[B3LYP-D4/C-PCM with no outer waters] dication [La(HSO₄)(H₂O)₇]²⁺ in water, square antiprismatic, singlet, ligand bound by 1 sulfuryl O, protonated at sulfuryl O; ligand, in any protonation state: sulfate: La–O_sulfuryl distance = 2.576 angstrom, distance from La to the nearest coordinated water oxygen = 2.601 angstrom, longest La–O(H2O) bond = 2.738 angstrom
[r²SCAN] Nb_i in amorphous Zr₄₁Si₁₁N₄₈, largest interstitial voids as initial sites, relaxed, arithmetic mean over sites (remark: not checked against measurements; a learned potential made the glass; an estimate, as the glass settled further at some sites; the glass settled further at some sites): incorporation energy with respect to bulk Nb = 0.45 eV
[optB88-vdW//rev-vdW-DF2] splitting of an acac ligand from adsorbed Rh(acac)3, giving adsorbed Rh(acac)2 and co-adsorbed acac, on the rhodium (111) surface precovered with 3.8 CO per square nanometre, 1.57 nm² cell, acac: acetylacetonate (remark: the same calculation in rev-vdW-DF2 missed its lab check on clean surfaces' barriers; any barrier to entering the layer is left out; DFT didn't follow the whole path): ETS relative to the gas-phase reactant = -1.96 eV
[r2SCAN with a full core hole] a-In–Ga–Zn–O with cation ratio In:Ga:Zn = 1:2:1, O atom (neighbours Ga at 1.81 Å (which has 4 O), In at 2.07 Å (4 O), In at 2.42 Å (6 O); 2.03 Å from the defect) at an O vacancy (charge +2; the missing O was bonded to 1 In and 2 Ga; nearest metals Ga at 2.0 Å, In at 2.4 Å, Ga at 3.0 Å, Ga at 3.1 Å and Ga at 3.2 Å), broadened by 1 eV, energy scale aligned to the experimental peak of ZnO (remark: such values missed their lab check; a learned potential made the glass): oxygen K-edge photoabsorption onset (defined by σ reaching 0.25 Mb) = 531.26 eV, centre of gravity of the oxygen K-edge X-ray absorption spectrum over 528–548 eV = 538.17 eV, energy position of peak 1 of 4 in the O K-edge X-ray absorption near-edge structure = 533.0 eV, energy position of oxygen K-edge XANES peak 2 of 4 = 536.0 eV, energy position of peak 3 of 4 in the O K-edge absorption spectrum = 538.5 eV, energy of the 4th of 4 peaks in the oxygen K-edge X-ray absorption spectrum = 544.1 eV
[r2SCAN on HSE06 geometries] monoclinic gallium sesquioxide, Fe_Ga, charge -1, spin 2, on the Ga site with 6 O at a mean 2.00 Å, about Cs symmetry, nucleus: O with 3 Ga at 1.84 to 2.04 Å and 1 Fe at 2.10 Å, 2.1 Å from the atom with the most spin, mean of 3 alike: local spin population from Voronoi analysis = 0.044 electrons
[TASK on r2SCAN+rVV10 geometries] polar o-phase (Pca21) Hf₀.₅Zr₀.₅O₂(001) with RuAl(110) top and bottom contacts shorted together, 8 cation planes thick, ordered alloy, CsCl-type RuAl strained to fit the film, abrupt single-domain model, polarization counted from cubic fluorite, with 1/2 O removed and 1/2 F added for each outermost cation at its top interface, polarized toward the top interface (remark: not checked against measurements): change in the top electron barrier on going from the stoichiometric to the off-stoichiometric interface = 0.61 eV
[HSE06] monoclinic hafnium(IV) oxide, nearest-neighbor S_O–N_O pair, charge 0, spin 1/2, on the O site with 4 Hf at a mean 2.20 Å and the O site with 3 Hf at a mean 2.08 Å, about C1 symmetry, nucleus: Hf with 6 O at 2.04 to 2.27 Å and 1 S at 2.43 Å, 4.15 Å from the atom with the most spin (remark: this charge is never the stable one; the isotropic part lacks core polarization): smallest-magnitude principal value of the ¹⁷⁷Hf hyperfine tensor = 13.9 MHz, ¹⁷⁷Hf HFC principal value Aii (second largest in magnitude) = 14.1 MHz, largest-magnitude principal value of the ¹⁷⁷Hf hyperfine tensor = 19.2 MHz
[PBEsol] low-cristobalite SiO₂(101) (single-silanol coverage: 4.9 nm⁻²), band of the antisymmetric deformation of CH3 bonded to C (4 modes per cell) at the reacting site after the step O-SiMe3* + AlMe2(OiPr) → O-AlMe(OiPr)* + SiMe4 (earlier: SiMe3(NMe2) binds at O-H and loses NMe2 as HNMe2), 1.6 nm² supercell (remark: not checked against measurements; the product may have lower forms; rough, from few k-points): in-plane infrared intensity Ix + Iy per cell = 8.8 km/mol
[LAK on r2SCAN geometries] amorphous oxide of In and Ga in the atomic ratio 2:1, O atom (bonded to 3 Ga; 3.92 Å from the defect) at interstitial H (charge -1; as H on metal; nearest metals In at 1.7 Å, In at 2.7 Å, In at 2.9 Å, In at 3.3 Å and In at 3.4 Å) (remark: such values missed their lab check; a learned potential made the glass; usually not the lowest form at this charge; includes a lasting rearrangement of the glass): ¹⁷O quadrupolar coupling constant C_Q = 5.22 MHz
[rev-vdW-DF2 + harmonic transition-state theory] inward diffusion of H at the Al/Ru-terminated RuAl(110) surface, 1.3 H atoms/nm², from its most stable site up to 2.15 Å deep to that 2.15 to 4.3 Å deep, no tunneling (remark: not checked against measurements): decadic logarithm of the 200 °C rate coefficient in s⁻¹ = 10.4, decadic logarithm of the 300 °C rate coefficient in s⁻¹ = 10.9, decadic logarithm of the 400 °C rate coefficient in s⁻¹ = 11.3
[PBEsol] a single Sn adatom at a B step (with a triangular microfacet) of Zn(0001) (remark: the same calculation in r2SCAN+rVV10 missed its lab check on metal adatoms): Ead at the lower side of the step edge (isolated-atom reference, negative = stable) = -3.623 eV
[r2SCAN+rVV10//rev-vdW-DF2] the reaction CH3C(CH3)NH* → CH3C(CH3)N* + H* on Al-terminated Ni2Al3(10-11) (remark: the same calculation in rev-vdW-DF2 missed its lab check; the surface itself rearranges): forward activation barrier from the adsorbed reactant = 1.64 eV, ETS relative to the gas-phase reactant = -0.76 eV
[RPBE on r2SCAN+rVV10 geometries] one In atom on free-standing pristine monolayer 1H-WSe2, at 2% biaxial tension (remark: not checked against measurements): barrier to cross the sheet from its landing position = 4.85 eV
[r2SCAN on HSE06 geometries] α-germanium, Feᵢ, at the measured lattice, charge +1, spin 3/2, about C3v symmetry, nucleus: Ge with 4 Ge at 2.45 to 2.52 Å and 1 Fe at 2.52 Å, 2.52 Å from the atom with the most spin, mean of 3 alike: local spin population from Voronoi analysis = 0.026 electrons
[binary-encounter-Bethe (BEB) theory on G0W0 levels//ωB97X-D3(BJ)] gaseous Sn(O2CH), name: (formato)tin (remark: not checked against measurements): total ionization cross section at an incident electron energy of 50 eV = 9.04 Å², total ionization cross section at an incident electron energy of 70 eV = 9.41 Å², total ionization cross section at an incident electron energy of 100 eV = 9.10 Å², total ionization cross section at an incident electron energy of 200 eV = 7.24 Å², total ionization cross section at an incident electron energy of 500 eV = 4.29 Å², total ionization cross section at an incident electron energy of 1000 eV = 2.61 Å²
[rev-vdW-DF2] reaction IrO(EtCp)* → Ir(EtCp)* + O* on Ir(100) (remark: this method puts whole depositions too far uphill; an adsorbate's ring lies on the surface, and has nearly left its metal): ΔE_rxn (species adsorbed separately) = -0.39 eV
[r²SCAN] TaSi2 (P6222), Be on Si's site: partial charge on beryllium from Bader analysis = 1.13 e, local magnetic moment on Be = 0 Bohr magnetons, trace of the relaxation volume tensor = -1.9 Å3, minimum Be-Si distance = 2.46 angstrom, minimum Be-Ta distance = 2.62 angstrom
[HSE06] c-elemental silicon, nearest-neighbor Se_Si–Se_Si pair, charge +1, spin 1/2, about D3d symmetry, nucleus: Si with 4 Si at 2.35 to 2.37 Å, 2.35 Å from the atom with the most spin, mean of 12 alike (remark: probably depends on the cell's size; sensitive to the k-mesh; the isotropic part lacks core polarization): smallest-magnitude principal value of the ²⁹Si hyperfine tensor = 2.88 MHz, middle principal silicon-29 HFC value by magnitude = 3.57 MHz, largest-magnitude principal value of the ²⁹Si hyperfine tensor = 4.06 MHz
[rev-vdW-DF2//r2SCAN+rVV10] amorphous InGaZnO₄ with 6.9 × 10¹⁴ OH groups/cm², reaction O-H* + In(NMe2)3 → O-In(NMe2)2* + HNMe2 (first ligand exchange), 1.16 nm² surface cell (remark: r2SCAN+rVV10 missed its lab check on barriers; a barrierless path may exist; a higher saddle may lie on the way; a lower path may exist; one patch of a glass that a learned potential made; the path ends above the lowest product, and the step's own rise may be far lower): overall kinetic barrier (largest E_later − E_earlier over all pairs of states, counting desorption) = 1.29 eV
[RPBE-D3//r2SCAN+rVV10] Cl₂ on F-terminated monoclinic ZrO₂(1̄11), 18.0 F per nm², coverage 0.75 × 10¹⁴ cm⁻², molecular state (remark: not checked against measurements; the surface is metastable, as it has a lower form): energy of adsorption, negative when adsorption is favorable = -0.16 eV
[r2SCAN+rVV10 on rescaled r2SCAN geometries] Au (gold) (Fm3̄m), vacancy-trapped chlorine, equilibrium vacancies, 1 bar Cl₂, compound formation excluded (remark: not checked against measurements): log10 of the chlorine solubility (atoms per host atom) at 100 °C = -15.7, log10 of the chlorine solubility (atoms per host atom) at 400 °C = -10.4, log10 of the chlorine solubility (atoms per host atom) at 800 °C = -7.9
[transition-state theory on RPBE//r2SCAN+rVV10] bare anatase TiO₂(101), reaction NH3 → NH2* + H* (dissociative adsorption), 1.16 nm² surface cell (remark: r2SCAN+rVV10 missed its lab check on barriers): log10(r/s⁻¹) per free site from the gas at 1 Torr and 300 °C = -2.5, log10(r/s⁻¹) per free site from the gas at 1 Torr and 400 °C = -1.7, log10 of the first-order rate constant in s⁻¹ for barrier crossing from the adsorbed state at 100 °C = -3.0, log10 of the first-order rate constant in s⁻¹ for barrier crossing from the adsorbed state at 200 °C = 0.2, log10 of the first-order rate constant in s⁻¹ for barrier crossing from the adsorbed state at 300 °C = 2.2, log10 of the first-order rate constant in s⁻¹ for barrier crossing from the adsorbed state at 400 °C = 3.7
[LAK ΔSCF on r2SCAN geometries] a-In–Ga–Zn–O with cation ratio In:Ga:Zn = 1:3:6, Zn atom (with a share of the trapped electrons; neighbours O at 1.97, 2.03 and 2.12 Å; nearest metal Zn at 2.53 Å; 1.76 Å from the defect) at an O vacancy holding one H (charge -1; as H on metal; the missing O was bonded to 1 In, 1 Ga and 2 Zn; nearest metals Zn at 1.6 Å, Zn at 1.8 Å, Ga at 2.2 Å, In at 2.3 Å and Zn at 2.6 Å) (remark: not checked against measurements; a learned potential made the glass; it may ionize in a larger cell; metals trap two of the electrons, and in HSE06 such forms are almost never as stable as charge +1; without the cell's charged background, about 0.2 eV higher per unit of positive charge): Zn 2p core-level shift (CLS) from the mean Zn binding energy in the pristine film = -0.32 eV
[r²SCAN] GaAs (F-43m) with Ca on 3.12% of the Ga sites (6.9×10²⁰ cm⁻³), periodic array of neutral dopants, at the undoped r2SCAN lattice, no spin-orbit coupling (remark: not checked against measurements; the mass is rough, as the band is strongly mixed): carrier group velocity at the Fermi surface divided by that of the pristine host band, corrected for the array's zone folding = 0.73
[HSE06-D3(BJ)//r2SCAN+rVV10] LiF(100), ligand transfer F* + SiHCl3 → Cl* + SiHFCl2, which hands Cl to a top Li atom (originally bonded to 5 F), 1.18 nm² cell (remark: r2SCAN+rVV10 missed its lab check on barriers; the saddle may be that of another motion): barrier height measured from the adsorbed state = 0.76 eV, energy of the TS referenced to the separated reactants = 0.16 eV, reverse barrier from the adsorbed products = 1.06 eV, overall barrier height with desorption, max(Ej − Ei) for state j after state i = 0.76 eV
[optB88-vdW//rev-vdW-DF2] reaction Ni(iPr-amd)2* → Ni(iPr-amd)* + iPr-amd* on Al/Ni-terminated NiAl(110) precovered with 1.8 CH3CH(CH2)CH3 per nm², 1.64 nm² cell, iPr-amd: N,N'-diisopropylacetamidinate (remark: the same calculation in rev-vdW-DF2 missed its lab check on clean surfaces' barriers; the barrier may be far too high, as the path may not begin at the reactant's lowest pose; the surface itself rearranges; the layer rearranges into a higher form than its reference, and a lower one may exist; the clean surface was searched harder than the layer; it binds differently on the clean surface): change in transition-state energy from the clean surface, with both energies relative to the gas = 1.36 eV
[RPBE] C diffusion along the [12̄10] symmetric tilt boundary with a (202̄1) boundary plane in hcp Ru (remark: the same calculation in r2SCAN missed its lab check): substitutional carbon energy relative to the most stable carbon state there = 1.55 eV, interstitial carbon energy relative to the most stable carbon state there = 0.00 eV
[optB86b-vdW on r2SCAN geometries] MoP (molybdenum monophosphide) (P6̄m2), zinc diffusion by exchange with a vacancy, replacing molybdenum, with a molybdenum-site vacancy as its partner (remark: not checked against measurements; a structure wasn't relaxed in its final electronic state): solute–vacancy binding energy (positive = attractive) = 0.23 eV
[PBE0-D3(BJ)//ωB97X-D3(BJ)] homogeneous gas reaction in which RhCl₃ and Ga(CH₃)₃ swap ligands to yield Rh(CH₃)Cl₂ and Ga(CH₃)₂Cl (remark: not checked against measurements; a ground state's spin is unsure): ΔrH(298 K) = -147.8 kJ mol⁻¹
[rev-vdW-DF2] Nb in place of one Si atom 4.5 Å below the Si-terminated IrSi(011) surface, axes b < a < c (remark: this method missed its lab check on pure metals; a whole plane shifted sideways, so it may depend on the slab's size): substitution energy of Nb for Si relative to bulk Nb and bulk Si = 1.09 eV
[PBEsol] clean Ti-terminated TiN(111) surface with an adsorbed Nb_4 cluster, before reaction with the surface (remark: the same calculation in r2SCAN+rVV10 missed its lab check; includes a change of the slab's own moment; the slab's magnetism may be an artefact): total energy difference, heaped or upright configuration minus flat-lying configuration = 1.43 eV
[PBEsol] zb-AlN with 18.8% of the cations replaced by Be and 6.25% of the N sites left vacant for charge compensation, zero pressure, one Al₃₉Be₉N₄₅ SQS (remark: not checked against measurements): a = 4.338 angstrom